Relaxed structures from a DFT study of interstitial O near the interface of SiO2 on Si(001) (model 3)

They can include metastable forms and reference structures, such as a clean host or a free molecule. Learned potentials proposed many of the starting structures, and made any amorphous part.

A periodic cell (H6O70Si133, charge +2), relaxed in r2SCAN:
209
Lattice="10.8886 0 0 0 10.8886 0 0.5359 0.1607 30.0152" pbc="T T T"
O 2.83 8.183 0.177
O 8.353 2.693 0.251
Si 4.392 4.097 0.631
Si 1.678 7.089 0.601
Si 3.95 9.311 0.614
Si 1.296 1.25 0.668
Si 7.263 1.564 0.747
Si 7.466 7.356 0.725
Si 9.159 9.083 0.687
Si 9.482 3.746 0.827
Si 2.823 5.395 1.874
Si 8.341 5.505 1.948
Si 5.599 8.185 1.928
Si 2.837 0.025 1.967
Si 0.095 8.203 1.965
Si 5.684 2.762 2.058
Si 8.314 10.822 2.074
Si 0.073 2.567 2.178
Si 4.232 6.754 3.247
Si 4.237 1.373 3.314
Si 1.491 4.061 3.316
Si 1.463 9.559 3.328
Si 6.995 4.158 3.376
Si 9.721 6.779 3.359
Si 6.855 9.548 3.385
Si 9.63 1.243 3.499
Si 2.86 8.141 4.639
Si 2.865 2.721 4.699
Si 0.164 5.415 4.733
Si 5.57 5.462 4.723
Si 8.287 8.152 4.693
Si 8.295 2.724 4.758
Si 0.148 10.825 4.82
Si 5.542 10.913 4.755
Si 4.18 9.51 6.049
Si 1.502 1.362 6.08
Si 6.916 1.377 6.096
Si 4.216 4.086 6.061
Si 9.681 4.065 6.087
Si 1.52 6.799 6.051
Si 6.931 6.815 6.075
Si 9.632 9.481 6.104
Si 8.297 5.428 7.434
Si 0.136 8.126 7.443
Si 5.555 8.176 7.442
Si 2.841 10.869 7.445
Si 0.138 2.703 7.47
Si 5.565 2.734 7.459
Si 2.864 5.443 7.45
Si 8.284 10.885 7.457
Si 4.191 1.368 8.776
Si 9.644 1.352 8.822
Si 1.5 4.073 8.798
Si 6.936 4.087 8.804
Si 4.21 6.814 8.814
Si 9.658 6.776 8.789
Si 1.468 9.515 8.793
Si 6.901 9.542 8.803
Si 8.276 8.142 10.125
Si 2.864 2.718 10.178
Si 8.28 2.722 10.2
Si 5.585 5.447 10.179
Si 11.017 5.412 10.165
Si 2.829 8.171 10.184
Si 5.537 10.922 10.165
Si 11.008 10.865 10.182
Si 1.496 1.352 11.511
Si 6.858 1.402 11.543
Si 4.227 4.091 11.532
Si 9.657 4.084 11.546
Si 1.478 6.767 11.517
Si 6.945 6.808 11.53
Si 9.607 9.491 11.487
Si 4.169 9.584 11.518
Si 10.932 8.078 12.841
Si 5.558 8.213 12.82
Si 8.202 10.842 12.811
Si 11.042 2.7 12.878
Si 2.88 5.442 12.901
Si 8.303 5.446 12.934
Si 5.547 2.781 12.992
Si 2.827 10.92 12.951
Si 9.569 1.32 14.075
Si 1.396 9.44 14.121
Si 1.528 4.058 14.24
Si 4.24 6.891 14.199
Si 6.868 9.525 14.24
Si 9.634 6.785 14.345
Si 4.171 1.424 14.361
Si 6.946 4.162 14.356
Si 10.85 10.745 15.403
Si 2.778 8.18 15.521
Si 8.364 2.678 15.557
Si 11.07 5.383 15.623
Si 8.223 8.192 15.646
Si 5.565 10.919 15.638
Si 5.722 5.763 15.65
Si 3.016 2.967 15.769
O 1.028 0.875 16.112
Si 10.099 3.628 16.824
Si 3.965 9.685 16.828
Si 7.232 1.143 16.922
Si 4.177 4.631 16.875
Si 1.756 6.577 16.913
Si 9.367 9.748 16.924
Si 6.844 7.15 17.238
Si 0.808 1.976 17.287
O 2.322 2.586 17.254
O 2.974 5.609 17.421
O 8.306 10.897 17.432
H 3.055 10.622 17.543
O 4.961 4 18.144
O 6.678 1.973 18.202
H 9.697 4.001 18.19
O 1.051 7.227 18.219
O 9.964 8.992 18.241
Si 5.294 8.591 18.345
O 11.206 1.179 18.598
O 7.511 4.431 18.819
O 9.521 6.415 18.846
Si 6.262 3.386 18.871
Si 7.95 5.995 19.041
Si 10.572 7.659 18.959
O 5.912 9.84 19.226
O 4.537 7.593 19.401
Si 10.872 1.187 20.189
O 5.816 3.097 20.375
O 9.264 1.166 20.475
O 10.943 8.058 20.475
O 7.679 6.304 20.613
O 0.635 2.543 20.749
Si 5.56 10.397 20.724
O 4.563 0.783 20.773
O 0.588 10.697 20.807
O 3.224 3.004 21.005
Si 4.403 7.653 21.023
Si 4.668 2.34 21.232
O 2.897 7.26 21.446
Si 10.765 9.363 21.422
O 6.928 10.941 21.363
O 1.501 4.931 21.528
O 4.852 9.146 21.495
O 9.177 9.658 21.528
Si 8.502 0.235 21.583
Si 1.752 3.311 21.624
O 5.342 6.525 21.684
Si 6.855 6.09 21.987
Si 2.276 6.077 22.369
O 6.963 4.588 22.584
O 5.188 2.539 22.756
O 0.475 9.108 22.885
O 8.738 0.904 23.029
O 1.58 2.732 23.118
O 3.472 5.295 23.134
O 7.243 7.23 23.132
O 8.688 7.212 23.38
O 1.375 6.752 23.522
Si 6.205 3.517 23.56
H 2.042 3.157 23.848
Si 0.837 8.152 24.121
O 7.239 2.585 24.379
Si 8.091 1.212 24.466
O 5.362 4.37 24.651
Si 3.939 5.121 24.659
O 7.168 10.832 24.926
Si 8.942 7.333 25.011
O 10.478 7.778 25.073
O 1.87 8.944 25.066
O 2.783 4.176 25.31
O 4.056 6.549 25.393
O 9.313 1.443 25.503
O 8.725 5.865 25.673
O 5.511 8.788 25.708
O 8.071 8.459 25.764
Si 6.916 9.578 25.922
O 0.765 2.673 26.129
H 3.122 10.787 26.234
Si 4.608 7.648 26.439
Si 2.368 9.555 26.478
Si 10.171 2.211 26.62
Si 2.029 3.56 26.591
O 9.395 3.581 27.035
Si 8.968 5.144 27.097
O 3.354 8.416 27.128
O 3.079 2.615 27.377
O 5.242 4.164 27.439
O 6.921 10.199 27.431
O 1.602 4.794 27.541
O 1.128 9.91 27.482
O 5.485 6.835 27.55
O 5.359 1.458 27.741
O 10.384 1.15 27.843
O 7.6 5.237 27.942
O 10.138 6.002 27.853
Si 4.54 2.819 28.018
Si 6.017 5.424 28.123
Si 6.141 0.244 28.477
Si 11.069 10.724 28.505
Si 0.602 5.499 28.579
O 9.959 9.704 29.139
O 1.416 6.699 29.3
H 7.694 7.278 29.314
O 5.094 10.208 29.31
O 7.206 0.936 29.479
O 4.408 3.088 29.621
H 2.344 2.383 29.722
O 11.023 4.394 29.665
O 5.723 5.365 29.734
O 1.002 0.285 29.835

A periodic cell (H6O70Si133, charge +1, net moment 1 μB), relaxed in r2SCAN:
209
Lattice="10.8886 0 0 0 10.8886 0 0.5359 0.1607 30.0152" pbc="T T T"
O 2.818 8.191 0.172
O 8.331 2.706 0.271
Si 4.379 4.092 0.644
Si 1.666 7.101 0.619
Si 3.938 9.313 0.634
Si 1.282 1.251 0.694
Si 9.139 9.078 0.738
Si 7.253 1.568 0.781
Si 7.449 7.362 0.764
Si 9.452 3.761 0.864
Si 2.815 5.404 1.872
Si 5.583 8.199 1.949
Si 2.834 0.034 1.977
Si 8.324 5.514 1.979
Si 0.089 8.206 1.984
Si 5.669 2.766 2.069
Si 8.306 10.834 2.096
Si 0.063 2.586 2.188
Si 4.228 1.381 3.334
Si 1.486 4.077 3.327
Si 4.22 6.761 3.262
Si 1.456 9.569 3.344
Si 6.978 4.163 3.397
Si 9.714 6.787 3.382
Si 6.843 9.562 3.406
Si 9.63 1.254 3.518
Si 2.854 8.154 4.642
Si 2.859 2.737 4.703
Si 0.162 5.428 4.744
Si 5.559 5.474 4.73
Si 8.282 8.168 4.698
Si 5.535 0.038 4.77
Si 8.292 2.736 4.761
Si 0.146 10.841 4.827
Si 1.501 1.377 6.088
Si 6.916 1.393 6.107
Si 4.211 4.099 6.073
Si 9.678 4.076 6.096
Si 1.519 6.815 6.062
Si 6.928 6.828 6.078
Si 4.175 9.519 6.059
Si 9.63 9.496 6.113
Si 8.296 5.448 7.427
Si 0.135 8.146 7.442
Si 5.558 8.19 7.439
Si 2.839 10.887 7.442
Si 0.138 2.719 7.468
Si 5.565 2.755 7.458
Si 2.864 5.463 7.452
Si 8.287 10.904 7.457
Si 4.196 1.381 8.773
Si 9.65 1.369 8.827
Si 1.504 4.088 8.799
Si 6.941 4.109 8.805
Si 4.218 6.828 8.818
Si 9.663 6.79 8.784
Si 1.471 9.533 8.795
Si 6.907 9.556 8.8
Si 8.287 8.161 10.112
Si 5.541 10.94 10.148
Si 2.87 2.734 10.166
Si 8.289 2.751 10.187
Si 11.021 5.431 10.15
Si 5.592 5.467 10.178
Si 2.839 8.195 10.173
Si 11.018 10.888 10.18
Si 1.515 1.37 11.514
Si 6.867 1.422 11.518
Si 4.236 4.098 11.528
Si 9.677 4.101 11.541
Si 1.492 6.783 11.498
Si 6.961 6.832 11.524
Si 9.619 9.505 11.479
Si 4.182 9.605 11.513
Si 10.96 8.099 12.819
Si 5.577 8.244 12.805
Si 8.211 10.876 12.774
Si 11.063 2.727 12.869
Si 2.884 5.458 12.877
Si 8.324 5.472 12.912
Si 5.555 2.78 12.975
Si 2.848 10.943 12.951
Si 9.595 1.324 14.048
Si 1.426 9.45 14.116
Si 1.555 4.078 14.246
Si 4.257 6.901 14.159
Si 6.878 9.586 14.215
Si 6.97 4.16 14.311
Si 9.67 6.809 14.319
Si 4.194 1.433 14.384
Si 10.882 10.769 15.38
Si 8.385 2.69 15.511
Si 2.821 8.191 15.496
Si 11.092 5.411 15.621
Si 5.729 5.746 15.578
Si 8.276 8.272 15.561
Si 5.584 10.937 15.681
Si 3.044 2.991 15.782
O 1.064 0.919 16.063
Si 10.103 3.644 16.794
Si 7.271 1.198 16.93
Si 4.222 4.65 16.884
Si 1.803 6.599 16.889
Si 4.003 9.646 16.869
Si 9.398 9.794 16.907
Si 6.876 7.182 17.057
Si 0.819 2 17.25
O 2.331 2.611 17.263
O 3.019 5.638 17.42
O 8.346 10.946 17.434
H 3.079 10.569 17.586
O 6.792 2.086 18.21
H 9.648 3.985 18.154
O 5.025 4.064 18.17
O 1.121 7.298 18.187
O 9.976 9.01 18.22
Si 5.371 8.526 18.354
O 11.199 1.163 18.536
Si 8.008 6.128 18.812
O 9.621 6.404 18.774
Si 6.33 3.474 18.912
O 7.539 4.57 18.941
Si 10.624 7.686 18.916
O 6.01 9.796 19.195
O 4.72 7.509 19.467
Si 10.953 1.18 20.138
O 7.488 6.998 20.137
O 5.888 3.125 20.41
O 10.989 8.079 20.439
O 9.369 1.155 20.522
O 0.742 2.539 20.65
O 4.712 0.751 20.72
Si 5.696 10.358 20.693
O 0.714 10.703 20.74
O 3.314 2.916 21.033
Si 4.61 7.611 21.091
Si 4.774 2.29 21.234
O 8.138 6.282 21.265
O 7.07 10.872 21.337
O 1.648 4.915 21.385
Si 10.924 9.381 21.403
O 3.088 7.222 21.489
O 4.995 9.136 21.508
Si 8.616 0.24 21.642
Si 1.831 3.297 21.562
O 9.362 9.698 21.69
O 5.572 6.583 21.887
Si 2.366 6.031 22.311
Si 6.983 6.071 22.447
O 5.268 2.407 22.775
O 6.963 4.502 22.839
O 0.771 9.083 22.804
O 8.73 0.973 23.073
O 1.544 2.782 23.064
O 3.514 5.219 23.124
O 1.348 6.623 23.415
Si 6.169 3.379 23.705
O 7.419 6.944 23.737
H 1.925 3.239 23.82
Si 0.603 7.953 23.945
O 9.936 7.611 24.161
Si 8.108 1.143 24.545
O 7.167 2.457 24.574
Si 3.894 5.064 24.674
O 5.229 4.174 24.753
Si 8.563 7.17 24.855
O 7.266 10.692 24.943
O 2.648 4.242 25.315
O 4.11 6.514 25.34
O 1.224 8.465 25.339
O 9.336 1.39 25.568
O 8.775 5.749 25.616
H 2.714 10.486 25.703
O 5.522 8.761 25.759
O 8.084 8.337 25.884
Si 6.954 9.499 25.996
O 0.738 2.672 26.198
Si 4.572 7.622 26.426
Si 2.091 9.347 26.384
Si 2.011 3.56 26.628
Si 10.153 2.192 26.695
O 3.253 8.371 27
O 9.347 3.549 27.095
Si 8.974 5.13 27.09
O 3.123 2.613 27.315
O 5.291 4.147 27.462
O 6.944 10.185 27.47
O 1.637 4.758 27.637
O 5.393 6.82 27.587
O 1.119 9.915 27.558
O 5.366 1.441 27.759
O 10.17 5.987 27.799
O 10.372 1.146 27.923
O 7.6 5.331 27.91
Si 4.557 2.812 28.022
Si 6.015 5.434 28.146
Si 6.147 0.233 28.508
Si 0.597 5.505 28.608
Si 11.044 10.709 28.579
O 9.926 9.687 29.179
O 1.392 6.725 29.311
H 7.691 7.293 29.348
O 5.092 10.192 29.319
O 7.203 0.934 29.507
O 4.379 3.099 29.616
H 2.307 2.34 29.688
O 10.974 4.429 29.692
O 5.746 5.348 29.753
O 0.966 0.259 29.914

A periodic cell (H6O70Si133, charge -1, net moment 1 μB), relaxed in r2SCAN:
209
Lattice="10.8886 0 0 0 10.8886 0 0.5359 0.1607 30.0152" pbc="T T T"
O 2.779 8.23 0.171
O 8.284 2.752 0.275
Si 1.62 7.147 0.616
Si 3.914 9.351 0.608
Si 1.268 1.307 0.708
Si 4.399 4.139 0.708
Si 9.12 9.149 0.741
Si 7.205 1.624 0.814
Si 9.415 3.817 0.825
Si 7.442 7.415 0.757
Si 2.803 5.464 1.863
Si 5.562 8.242 1.929
Si 2.821 0.067 1.968
Si 8.309 5.56 1.97
Si 0.066 8.254 1.983
Si 5.655 2.804 2.131
Si 8.277 10.886 2.101
Si 10.915 2.647 2.165
Si 1.476 4.111 3.316
Si 4.21 6.806 3.268
Si 4.207 1.398 3.356
Si 6.979 4.212 3.424
Si 9.702 6.82 3.382
Si 1.446 9.605 3.351
Si 6.826 9.589 3.404
Si 9.616 1.301 3.518
Si 2.84 8.186 4.641
Si 2.836 2.762 4.698
Si 0.151 5.454 4.734
Si 5.542 5.508 4.732
Si 8.263 8.191 4.69
Si 5.52 0.052 4.775
Si 8.283 2.767 4.767
Si 0.13 10.879 4.817
Si 1.49 1.398 6.097
Si 6.906 1.41 6.109
Si 4.198 4.115 6.074
Si 9.676 4.097 6.104
Si 1.511 6.833 6.062
Si 6.919 6.85 6.089
Si 4.165 9.534 6.075
Si 9.619 9.516 6.105
Si 5.548 2.761 7.45
Si 2.85 5.472 7.444
Si 8.286 5.459 7.426
Si 5.548 8.201 7.446
Si 11.006 8.159 7.428
Si 2.826 10.902 7.442
Si 8.275 10.912 7.449
Si 11.017 2.732 7.47
Si 4.192 1.384 8.784
Si 9.643 1.367 8.826
Si 1.5 4.091 8.806
Si 6.935 4.101 8.802
Si 4.212 6.824 8.82
Si 9.658 6.796 8.79
Si 1.461 9.532 8.792
Si 6.904 9.561 8.81
Si 11.013 5.429 10.149
Si 8.278 8.158 10.118
Si 2.861 2.731 10.168
Si 8.277 2.735 10.18
Si 5.585 5.452 10.167
Si 2.827 8.188 10.161
Si 5.537 10.937 10.152
Si 11.005 10.877 10.171
Si 1.506 1.349 11.51
Si 6.875 1.397 11.539
Si 4.242 4.082 11.534
Si 9.666 4.083 11.533
Si 1.492 6.772 11.502
Si 6.954 6.806 11.521
Si 9.619 9.494 11.491
Si 4.179 9.584 11.508
Si 11.042 2.699 12.85
Si 10.957 8.08 12.822
Si 5.563 8.208 12.794
Si 8.211 10.843 12.805
Si 2.894 5.446 12.873
Si 8.311 5.439 12.908
Si 2.84 10.914 12.935
Si 5.559 2.761 12.982
Si 9.594 1.307 14.078
Si 1.43 9.422 14.123
Si 1.554 4.043 14.203
Si 4.263 6.88 14.187
Si 6.877 9.506 14.223
Si 6.966 4.142 14.339
Si 9.662 6.771 14.309
Si 4.199 1.383 14.367
Si 10.883 10.731 15.383
Si 8.367 2.661 15.549
Si 2.813 8.162 15.522
Si 11.096 5.367 15.573
Si 5.745 5.742 15.621
Si 8.253 8.173 15.597
Si 3.044 2.958 15.72
Si 5.566 10.854 15.658
O 1.076 0.825 16.129
Si 10.129 3.613 16.773
Si 4.208 4.605 16.84
Si 7.245 1.095 16.899
Si 1.784 6.538 16.872
Si 4.016 9.584 16.921
Si 9.393 9.719 16.875
Si 0.842 1.983 17.239
O 2.352 2.591 17.216
Si 6.906 7.104 17.192
O 3.008 5.585 17.405
O 8.344 10.872 17.408
H 3.111 10.529 17.632
O 4.978 3.942 18.107
O 6.666 1.887 18.197
H 9.805 3.994 18.159
O 1.066 7.175 18.183
O 9.978 8.946 18.193
Si 5.424 8.499 18.415
O 0.346 1.251 18.585
O 7.566 4.333 18.653
Si 6.292 3.333 18.818
O 9.543 6.38 18.868
Si 10.594 7.627 18.921
Si 7.974 5.897 18.96
O 6.048 9.798 19.224
O 4.888 7.474 19.584
Si 10.953 1.235 20.178
O 5.887 3.112 20.35
O 11.008 8.073 20.413
O 9.361 1.201 20.516
O 7.593 6.071 20.514
O 4.675 0.783 20.664
Si 5.692 10.416 20.696
O 0.694 10.726 20.724
O 0.721 2.58 20.76
O 3.303 2.976 20.948
Si 4.748 2.319 21.19
Si 4.698 7.657 21.201
O 7.05 10.977 21.335
Si 10.895 9.39 21.357
O 1.679 4.961 21.497
O 3.172 7.237 21.53
O 4.985 9.221 21.534
O 9.311 9.682 21.545
Si 8.615 0.256 21.625
Si 1.867 3.338 21.61
Si 7.121 5.94 22.061
O 5.716 6.755 22.069
Si 2.436 6.082 22.397
O 6.91 4.422 22.584
O 5.19 2.432 22.739
O 0.723 9.121 22.758
O 8.269 6.572 22.979
O 8.828 0.902 23.071
O 1.706 2.782 23.112
O 3.598 5.288 23.19
O 1.442 6.732 23.48
Si 6.197 3.377 23.604
H 2.112 3.24 23.857
Si 0.699 8.079 23.993
O 7.208 2.428 24.412
O 10.105 7.71 24.428
Si 8.156 1.109 24.536
Si 8.622 7.086 24.485
O 5.372 4.232 24.707
Si 4.032 5.125 24.735
O 7.512 8.164 24.836
O 7.381 10.681 24.995
O 1.457 8.757 25.224
O 2.789 4.272 25.359
O 4.249 6.55 25.44
O 9.396 1.491 25.506
O 8.694 5.767 25.465
Si 7.127 9.393 26.045
H 2.948 10.627 26.023
O 5.528 8.871 26.072
O 0.746 2.803 26.163
Si 2.192 9.457 26.478
Si 2.017 3.666 26.64
Si 4.601 7.679 26.576
Si 10.162 2.295 26.654
O 8.35 8.611 26.847
O 9.33 3.642 27.026
Si 8.931 5.227 26.963
O 3.197 8.329 27.093
O 3.04 2.705 27.427
O 6.952 10.426 27.422
O 5.236 4.207 27.509
O 1.613 4.9 27.592
O 1.088 9.962 27.564
O 10.136 6.07 27.686
O 5.261 1.516 27.817
O 7.572 5.394 27.818
O 5.311 6.847 27.788
O 10.396 1.249 27.888
Si 4.495 2.886 28.094
Si 6.018 5.463 28.198
Si 6.105 0.301 28.491
Si 0.524 5.594 28.552
Si 11.022 10.794 28.561
O 9.9 9.802 29.199
O 1.298 6.788 29.33
H 7.709 7.326 29.34
O 5.059 10.21 29.291
O 7.075 1.018 29.582
O 10.884 4.49 29.61
H 2.303 2.423 29.737
O 4.343 3.176 29.688
O 5.873 5.305 29.82
O 0.964 0.338 29.891

A periodic cell (H6O70Si133), relaxed in r2SCAN:
209
Lattice="10.8886 0 0 0 10.8886 0 0.5359 0.1607 30.0152" pbc="T T T"
O 8.338 2.703 0.245
O 2.828 8.184 0.171
Si 1.678 7.093 0.633
Si 3.942 9.313 0.639
Si 1.299 1.267 0.706
Si 4.39 4.103 0.668
Si 9.166 9.095 0.725
Si 7.257 1.574 0.781
Si 9.465 3.751 0.848
Si 7.47 7.374 0.755
Si 2.816 5.399 1.879
Si 5.592 8.197 1.937
Si 2.835 0.027 1.979
Si 8.343 5.513 1.955
Si 0.101 8.205 1.976
Si 5.686 2.772 2.072
Si 8.307 10.835 2.082
Si 0.047 2.573 2.191
Si 4.233 1.382 3.334
Si 1.482 4.063 3.33
Si 4.23 6.758 3.268
Si 6.998 4.168 3.4
Si 9.719 6.785 3.376
Si 1.46 9.564 3.355
Si 6.849 9.557 3.401
Si 9.623 1.243 3.531
Si 2.855 8.146 4.637
Si 2.858 2.729 4.699
Si 0.159 5.42 4.737
Si 5.565 5.465 4.724
Si 8.281 8.16 4.689
Si 5.536 0.031 4.76
Si 8.292 2.73 4.76
Si 0.144 10.834 4.826
Si 1.501 1.369 6.094
Si 6.911 1.386 6.108
Si 4.21 4.09 6.075
Si 9.677 4.068 6.101
Si 1.518 6.805 6.061
Si 6.929 6.821 6.083
Si 4.174 9.513 6.06
Si 9.627 9.483 6.114
Si 8.291 5.435 7.426
Si 2.858 5.45 7.443
Si 11.014 8.131 7.434
Si 5.553 8.181 7.434
Si 2.835 10.876 7.438
Si 8.28 10.891 7.448
Si 0.135 2.709 7.465
Si 5.556 2.74 7.452
Si 4.191 1.367 8.781
Si 9.643 1.354 8.824
Si 1.498 4.077 8.803
Si 6.934 4.089 8.805
Si 4.21 6.816 8.816
Si 9.658 6.776 8.791
Si 1.464 9.516 8.793
Si 6.9 9.546 8.804
Si 8.274 8.146 10.111
Si 2.859 2.721 10.163
Si 8.277 2.726 10.182
Si 11.012 5.415 10.152
Si 5.582 5.45 10.163
Si 2.825 8.176 10.167
Si 5.534 10.925 10.15
Si 11.005 10.868 10.168
Si 1.498 1.35 11.508
Si 6.864 1.395 11.536
Si 4.228 4.089 11.525
Si 9.659 4.08 11.539
Si 1.479 6.767 11.51
Si 6.946 6.807 11.522
Si 9.609 9.488 11.481
Si 4.171 9.582 11.511
Si 10.933 8.078 12.823
Si 5.557 8.212 12.798
Si 8.205 10.841 12.794
Si 11.039 2.701 12.854
Si 2.881 5.442 12.88
Si 8.302 5.445 12.911
Si 2.828 10.918 12.934
Si 5.547 2.778 12.969
Si 9.582 1.308 14.068
Si 1.399 9.433 14.114
Si 1.534 4.051 14.223
Si 4.248 6.887 14.185
Si 6.872 9.519 14.223
Si 6.95 4.154 14.338
Si 9.637 6.779 14.328
Si 4.179 1.418 14.35
Si 10.856 10.738 15.388
Si 8.363 2.673 15.53
Si 2.783 8.173 15.501
Si 11.074 5.38 15.596
Si 5.723 5.751 15.629
Si 8.224 8.185 15.624
Si 5.571 10.913 15.619
Si 3.016 2.961 15.744
O 1.034 0.843 16.139
Si 10.1 3.622 16.795
Si 4.178 4.621 16.847
Si 3.972 9.676 16.813
Si 7.24 1.136 16.898
Si 1.762 6.566 16.887
Si 9.367 9.739 16.894
O 2.324 2.586 17.241
Si 6.843 7.141 17.22
Si 0.81 1.981 17.27
O 2.978 5.6 17.411
O 8.314 10.893 17.424
H 3.073 10.612 17.543
O 4.959 3.991 18.128
O 6.687 1.963 18.192
H 9.697 3.996 18.162
O 1.053 7.212 18.204
O 9.962 8.985 18.225
Si 5.297 8.578 18.323
O 11.218 1.216 18.613
Si 6.26 3.377 18.848
O 7.508 4.423 18.827
O 9.523 6.407 18.848
Si 10.573 7.652 18.932
Si 7.946 5.993 19.02
O 5.92 9.819 19.227
O 4.534 7.589 19.396
Si 10.869 1.192 20.19
O 5.807 3.085 20.356
O 9.26 1.161 20.479
O 10.95 8.054 20.453
O 7.678 6.301 20.603
Si 5.563 10.381 20.714
O 4.564 0.767 20.77
O 0.619 2.534 20.801
O 0.585 10.695 20.799
O 3.216 2.984 21.007
Si 4.404 7.645 21.011
Si 4.668 2.328 21.216
Si 10.766 9.353 21.401
O 6.926 10.929 21.367
O 1.506 4.921 21.548
O 2.9 7.252 21.45
O 4.853 9.136 21.496
O 9.178 9.645 21.516
Si 8.502 0.221 21.58
Si 1.756 3.301 21.647
O 5.339 6.512 21.676
Si 6.855 6.082 21.972
Si 2.282 6.074 22.379
O 6.96 4.579 22.572
O 5.189 2.531 22.742
O 0.478 9.099 22.865
O 8.741 0.878 23.032
O 1.608 2.732 23.147
O 3.476 5.293 23.147
O 7.233 7.215 23.129
O 8.676 7.215 23.386
Si 6.204 3.507 23.549
O 1.378 6.754 23.529
H 2.06 3.17 23.875
Si 0.835 8.158 24.116
O 7.243 2.575 24.359
Si 8.099 1.205 24.469
O 5.363 4.354 24.644
Si 3.946 5.118 24.672
O 7.176 10.832 24.941
Si 8.934 7.336 25.019
O 10.469 7.793 25.06
O 1.863 8.958 25.058
O 2.784 4.185 25.327
O 4.081 6.551 25.389
O 9.328 1.457 25.489
O 8.732 5.867 25.676
O 5.509 8.798 25.729
O 8.064 8.459 25.775
Si 6.915 9.586 25.951
O 0.769 2.684 26.144
H 3.122 10.778 26.242
Si 4.609 7.648 26.454
Si 2.355 9.554 26.484
Si 10.173 2.215 26.629
Si 2.034 3.569 26.618
O 9.386 3.583 27.026
Si 8.972 5.149 27.108
O 3.335 8.402 27.117
O 3.088 2.62 27.386
O 5.246 4.168 27.444
O 6.923 10.211 27.449
O 1.11 9.914 27.47
O 1.607 4.804 27.557
O 5.482 6.835 27.56
O 5.359 1.459 27.747
O 10.374 1.143 27.835
O 10.15 6.003 27.846
O 7.599 5.249 27.938
Si 4.548 2.823 28.041
Si 6.017 5.425 28.147
Si 6.136 0.25 28.509
Si 11.072 10.73 28.523
Si 0.602 5.501 28.608
O 9.972 9.717 29.164
O 1.41 6.702 29.32
H 7.705 7.301 29.339
O 5.084 10.205 29.315
O 7.198 0.947 29.498
O 4.423 3.096 29.633
O 11.004 4.383 29.661
O 5.725 5.365 29.746
O 1.04 0.318 29.807
H 2.357 2.421 29.784
